Calculated properties

- amorphous InGaZnO4, Ga atom (bonded to 5 O; 2.94 Å from the defect) at interstitial H (charge +1; as a hydroxyl; nearest metals Ga at 2.5 Å, In at 2.6 Å, In at 2.7 Å, In at 2.9 Å and Ga at 2.9 Å): r²SCAN (remark: not checked against measurements; a learned potential made the glass; includes a lasting rearrangement of the glass; without the cell's charged background, about 0.2 eV higher per unit of positive charge; with the core hole its sign may differ) Ga 1s binding energy shift in the initial-state approximation, relative to the Ga mean in the pristine film 0.02 eV, Ga 1s binding energy shift without final-state effects, relative to the same atom in the absence of the defect 0.09 eV
- a-In–Ga–Zn–O with cation ratio In:Ga:Zn = 1:3:2, Ga atom (bonded to 4 O; 3.61 Å from the defect) at interstitial H (charge +1; as a hydroxyl; nearest metals Ga at 2.3 Å, Zn at 2.4 Å, Ga at 3.3 Å, Zn at 3.3 Å and Zn at 3.4 Å): r²SCAN (remark: not checked against measurements; a learned potential made the glass; without the cell's charged background, about 0.2 eV higher per unit of positive charge; with the core hole its sign may differ) Ga 1s binding energy shift in the initial-state approximation, relative to the Ga mean in the pristine film -0.04 eV, Ga 1s binding energy shift without final-state effects, relative to the same atom in the absence of the defect 0.09 eV